Computed values

An O atom (bonded to 2 In and 2 Zn; 3.43 Å from the defect) at interstitial H (charge -1; as H on metal; nearest metals Zn at 1.7 Å, Zn at 1.7 Å, Zn at 2.1 Å, In at 3.4 Å and Zn at 3.5 Å) in amorphous In-Zn-O with In:Zn = 1:1 was studied in LAK on r2SCAN geometries (remark: such values missed their lab check; a learned potential made the glass; usually not the lowest form at this charge; includes a lasting rearrangement of the glass), where its ¹⁷O quadrupolar coupling constant C_Q equals -2.43 MHz. Within HSE06 on r2SCAN geometries, an O atom (bonded to 2 Ga and 1 Zn at 1.81 to 2.02 Å) in amorphous Ga-Zn-O with Ga:Zn = 5:1 (quenched sample no. 5, free of defects) (remark: such values missed their lab check; a learned potential made the glass) is found to have a ¹⁷O quadrupolar coupling constant C_Q of 5.39 MHz. An O atom (bonded to 2 In and 1 Ga at 1.89 to 2.13 Å) in amorphous oxide with a metal composition of In:Ga:Zn = 2:1:3 (quenched sample no. 4, free of defects) was studied in HSE06 on r2SCAN geometries (remark: such values missed their lab check; a learned potential made the glass), where its ¹⁷O quadrupolar coupling constant C_Q equals 1.21 MHz. An O atom (bonded to 2 Ga and 1 Zn at 1.83 to 1.99 Å) in amorphous oxide with a metal composition of In:Ga:Zn = 1:4:1 (quenched sample no. 3, free of defects) was studied in HSE06 on r2SCAN geometries (remark: such values missed their lab check; a learned potential made the glass), where its ¹⁷O quadrupolar coupling constant C_Q equals 6.02 MHz. An O atom (bonded to 2 In and 2 Ga; 3.75 Å from the defect) at interstitial H (charge +1; as a hydroxyl; nearest metals Ga at 2.4 Å, Ga at 2.5 Å, In at 3.0 Å, Ga at 3.2 Å and Ga at 3.3 Å) in amorphous In-Ga-O with In:Ga = 1:2 was studied in LAK on r2SCAN geometries (remark: such values missed their lab check; a learned potential made the glass; includes a lasting rearrangement of the glass), where its ¹⁷O quadrupolar coupling constant C_Q equals -2.00 MHz. Within r2SCAN, an O atom (bonded to 2 In and 1 Zn; 2.51 Å from the defect) at interstitial H (charge -1; as H on metal; nearest metals In at 1.8 Å, In at 1.9 Å, Zn at 2.7 Å, Zn at 3.4 Å and In at 3.4 Å) in amorphous oxide with a metal composition of In:Ga:Zn = 5:1:3 (remark: such values missed their lab check; a learned potential made the glass; usually not the lowest form at this charge; includes a lasting rearrangement of the glass) is found to have a ¹⁷O quadrupolar coupling constant C_Q of 5.10 MHz and an asymmetry ηQ of the quadrupole coupling tensor of 0.59. An O atom (bonded to 2 In and 2 Zn at 1.97 to 2.30 Å) in amorphous oxide with a metal composition of In:Ga:Zn = 2:1:2 (quenched sample no. 5, free of defects) was studied in HSE06 on r2SCAN geometries (remark: such values missed their lab check; a learned potential made the glass), where its ¹⁷O quadrupolar coupling constant C_Q equals -1.64 MHz. An O atom (bonded to 4 In; 3.41 Å from the defect) (the higher in coupling of 2 such) at an O vacancy (charge +2; the missing O was bonded to 2 In and 1 Zn; nearest metals Zn at 2.2 Å, In at 2.3 Å, In at 2.9 Å, Ga at 3.0 Å and In at 3.6 Å) in amorphous oxide with a metal composition of In:Ga:Zn = 10:1:1 was studied in r2SCAN (remark: such values missed their lab check; a learned potential made the glass), where its ¹⁷O quadrupolar coupling constant C_Q equals 2.99 MHz and its asymmetry ηQ of the quadrupole coupling tensor equals 0.60.